Calculated properties

## monoclinic CuBi3O6(110) [No. 10], 12.6 Å thick
vdW-DF2 results
E_vac − E_VBM: 5.41 eV

## Ga3Al2SbN3As3 [P31m]
r²SCAN results
volume: 17.4 Å³ per atom

## monoclinic Hg2MnTcF12 [No. 12]
r²SCAN+D3(BJ) results
heat of formation: -2.18 eV per atom

## trigonal Ta4Al2CN(11-20) [No. 164], 7.5 Å thick
HISS results
remark: doubtful: it includes the strain energy of another functional's geometry
surface energy per unit area: 2.85 J/m²

## triclinic BaSrCu2O4 [No. 2]
MACE-MPA-0 (machine-learned potential) results
shear modulus (VRH average): 37.95 GPa
Young's modulus (Voigt–Reuss–Hill average): 98.91 GPa
maximum phonon frequency at Γ (simulation cell): 535.9 cm-1
ΔE_mix vs. Cmcm SrCuO2 and Cmcm BaCuO2: 14.10 meV atom⁻¹
VRH Poisson's ratio: 0.303
aggregate compressional wave velocity VP: 4.978 km s⁻¹

## ZrNb3C4 [R-3m], Si substituting for C (next to 3 Nb and 3 Zr), 1 in 16
GGA-PBEsol results
near-Fermi-level density of states (DOS, window half-width ≈ 0.4 eV): 0.340 states/eV per atom

## Cd3Hg4ZnS8 [Pm], Ga substituting for Cd (site 3 of 3), 1 in 6
HSE results
calculated widest band gap in the vicinity of the Fermi level: 0.954 eV
calculated HOMO-LUMO gap: 0.000 eV

## cubic Mg2C [No. 225]
GW (G0W0@r²SCAN) results
calculated energy gap: 1.32 eV

## trigonal Ga6Al2N7P [No. 156], V_N^0 defect (site 4 of 7), 48-atom host supercell
r²SCAN results
near-Fermi-level density of states (DOS, window half-width ≈ 0.4 eV): 0.088 states/eV per atom

## monoclinic Cd6Zn3HgSe2Te8 [No. 6]
GW (G0W0@PBEsol) results
calculated energy gap: 0.97 eV

## rhombohedral Y2GaTe [No. 166], Sc_Y defect, 1-in-14 replacement
PET-OMat-S (machine-learned potential) results
substitution energy: 0.41 eV

## rhombohedral Sc4PdNi2Cu [No. 166]
r²SCAN results
lattice parameter a: 4.536 Å
c lattice constant: 22.25 Å

## CsCo3O6 [C2/m], neutral O vacancy (site 1 of 2), 30-atom cell, from the pure elements
LDA results
remark: doubtful: it includes the strain energy of another functional's geometry
energy of formation: 3.30 eV

## LaIrAl3, slab model of the (100) surface, roughly 9 Å in thickness, outermost Al sites occupied by Ge
GGA-PBEsol results
remark: doubtful
near-Fermi-level density of states (DOS, window half-width ≈ 0.2 eV): 0.652 states/eV per atom

## InGaAl2Sb4 [P-42m], Sn substituting for In, 1 in 6
GGA-PBEsol results
remark: doubtful
substitution energy: 0.14 eV

## 1T-NbSe2 [P-3m1]
r²SCAN+rVV10 results
lattice parameter a: 3.489 Å
c lattice constant: 6.280 Å
measured: a = 3.53, c = 6.29 Å (1T)